Q: What does GGA-PBEsol give for V_N[0] (4-fold site) in Hf4N5 (#87) (supercell of 36 atoms)?
A: The D(E) averaged from about 0.4 eV below to about 0.4 eV above EF is 0.246 states/eV per atom.

Q: What does GGA-PBEsol give for Co4Rh2Ni5 (#1)?
A: The atomic volume is 11.1 Å³ per atom.

Q: What does HSE give for Sn_Ge in La5Rh2Ge (#69) (1/4 substitution)?
A: The D(E) averaged from about 0.4 eV below to about 0.4 eV above EF is 0.748 states/eV per atom.

Task: estimate the PET-OMat-S (machine-learned potential) result for Ti_Sn in RuSn2 (#140) (1/16 substitution).
Answer: substitutional energy -0.36 eV

Task: estimate the DFT-LDA result for an isolated sheet of Mo2SSe2Te (#8) (4-layer slab).
Answer: calculated VBM–CBM gap 0.59 eV

Q: What does DFT-LDA give for Bi substituting for Ti in HfTi4N4 (I4/m) (1 in 16) (remark: doubtful: it includes the strain energy of another functional's geometry)?
A: The substitutional energy is 8.54 eV.

Q: What does GFN1-xTB (tight binding) give for Al5As4P (#82)?
A: The atomic volume is 21.5 Å³ per atom.

Q: What does HSE give for Pt_Ag (site 1 of 2) in Ag2HgGeTe4 (#82) (1/8 substitution) (remark: doubtful: it includes the strain energy of another functional's geometry)?
A: The substitutional energy is 0.80 eV.